First-principles data

hybrid DFT (HSE06) predicts that the Mo_{Cd} defect in zinc blende cadmium sulfide has a highest thermodynamically stable charge state of 2 e and a lowest stable defect charge state of 0.00 e. hybrid DFT (HSE06) gives the Ge_{Sc} defect in bixbyite scandium oxide (at the 8a Wyckoff position with 6 O nearest neighbours, average distance 2.12 Å) (remark: this method missed its lab check) a highest thermodynamically stable charge state of 1 e and a lowest stable defect charge state of -1 e. DD-RSH-CAM gives the Niᵢ defect in tetragonal barium titanate (P4mm) (remark: the perfect host is probably unstable at 0 K; a lower state may be missing; a further charge may be stable; a charge may not be stable; this method missed its lab check) a highest thermodynamically stable charge state of 4 e. hybrid DFT (HSE06) gives substitutional Cu on the Pt site in freestanding 1T-PtSe₂ monolayer (remark: a charge is only barely stable) a q_max (stable charge states) of 1 e and a lowest thermodynamically stable charge state of -1 e. DD-RSH-CAM predicts that Cu on B's site in zinc-blende BP (remark: this method missed its lab check) has a highest thermodynamically stable charge state of 1 e and a lowest stable defect charge state of -2 e. DD-RSH-CAM gives the Y_{Si} defect in diamond cubic silicon (remark: this method missed its lab check) a highest thermodynamically stable charge state of 1 e and a lowest stable defect charge state of -1 e. dielectric-dependent range-separated hybrid r2SCAN gives N_S in freestanding 1L WS₂ (2H phase, biaxial strain ε = +2%) a q_max (stable charge states) of 1 e and a lowest thermodynamically stable charge state of -1 e. DD-RSH-CAM gives the S_{P} defect in In₄AsP₃ (P4̄3m) (alloy with ordered site occupancies) (remark: this method missed its lab check) a highest thermodynamically stable charge state of 1 e and a lowest stable defect charge state of 0.00 e. hybrid DFT (HSE06) gives the Taᵢ defect in zinc blende aluminum antimonide (remark: a lower state may be missing; this method missed its lab check) a highest thermodynamically stable charge state of 2 e and a lowest stable defect charge state of -1 e. hybrid DFT (HSE06) gives the W_{Si} defect in 4H-silicon carbide (P6₃mc) (at the 2a Wyckoff position with 4 C nearest neighbours, average distance 1.88 Å) a highest thermodynamically stable charge state of 2 e. DD-RSH-CAM predicts that interstitial Na in YAG (Y3Al5O12) (Ia-3d) (remark: a lower state may be missing; the carriers may be the host's own; a further charge may be stable; this method missed its lab check) has a highest thermodynamically stable charge state of 1 e and a lowest stable defect charge state of 0.00 e. r2SCAN+rVV10 with HSE06 band edges predicts that interstitial H in wurtzite CdSe (P63mc) has a highest thermodynamically stable charge state of 1 e.